DFT results

a-InGaZnO$_4$ with 6.9 OH/nm², reaction O-Si(SiCl3)Cl2* + H2O → O-Si(SiCl3)Cl(OH)* + HCl (co-reactant's ligand exchange; following O-H* + Si2Cl6 → O-Si(SiCl3)Cl2* + HCl; the grafted Si is bonded to one O of the surface; SiCl3 = trichlorosilyl), 1.16 nm² cell by r²SCAN+rVV10 (remark: one patch of a glass that a learned potential made) → length of the newly formed Si-O bond in the product 1.65 Å
hcp Ru(0001) dosed at random with C to 7.9 atoms/nm² and then annealed, mean of 2 samples, 101 Å² surface cell by PBEsol + Boltzmann transport (remark: the same calculation in r2SCAN missed its lab check) → 1 − p, with p the Fuchs specularity parameter (0 for specular reflection) 0.812, thickness-normalized surface resistivity contribution, Δρ·t per surface, thick film 5.84 μΩ cm nm
the reaction Co(EtCp)2* + H* → Co(EtCp)* + EtCpH* on Si-terminated CoSi2(111), EtCpH: 1-ethylcyclopentadiene by RPBE//rev-vdW-DF2 (remark: the path may rise further; only an estimate, as no saddle converged) → energy barrier measured from the isolated adsorbed reactants 2.42 eV
formation of [VF$_6$]⁻ and H$_2$O from [VF$_5$(OH)]⁻ and HF in aqueous media by PBE0-D3(BJ)/SMD//B3LYP-D4 with no outer waters (remark: not checked against measurements, and ωB97M-V/SMD's mean absolute error on binding constants is 8.1 log units) → logarithm of the equilibrium constant (log_10 K) at 25 °C 4.0
the gas-phase reaction ScCl3 → ScCl2 + Cl by ωB97M-V//PBE0-D3(BJ) (remark: not checked against measurements) → molar reaction enthalpy at 298 K 490.5 kJ mol⁻¹
Cu self-diffusion along the coincidence interface of Cu(111) with N-terminated TiN(111), matched at 4:3 surface cells, rotated by 30°, TiN strained by -2.4% and -2.4% by RPBE (remark: the same calculation in r2SCAN missed its lab check; an idealized interface; may depend on the cell's width) → E$_m$(V_Cu) along [-101] 0.33 eV, E$_m$(V_Cu) along [1-21] 0.33 eV, migration energy of the Cu self-interstitial atom (SIA) in the [-101] direction 0.11 eV, migration energy of the Cu self-interstitial atom (SIA) in the [1-21] direction 0.11 eV
low-k organosilicate glass (SiCOH) with a 2:3 CH3:Si ratio (Si$_{27}$C$_{18}$O$_{45}$H$_{54}$ supercell), reaction Si-CH3 + HF → Si-F + CH4 of one molecule with one Si-CH3 bond, at one 1.83 Å bond picked as typical, with the attacked Si bonded to 3 O and 1 C, and the leaving C to 3 H and 1 Si at angles of 108°, 111° and 113° to the bond by rev-vdW-DF2 on r²SCAN+rVV10 geometries (remark: the same calculation in r2SCAN+rVV10 missed its lab check on reaction energies; the glass is a bond-switching model) → reaction energy (relative to the gas-phase molecule and pristine glass, by-product in the gas phase, negative if exothermic) -1.48 eV
β-Si$_3$N$_4$(0001) covered with NH$_2$ (6.0 nm⁻²) and NH (6.0 nm⁻²), band of the skeletal bend at CH bonded to two C and Hf (mixed with the bend of CH bonded to two C and Hf; 2 modes per cell) at the reacting site after the step N-H* + Hf(MeCp)2Me(OMe) → N-Hf(MeCp)2(OMe)* + CH4, 1.5 nm² cell by r²SCAN+rVV10 (remark: the product may have lower forms) → share of the assigned vibration in the band 48 %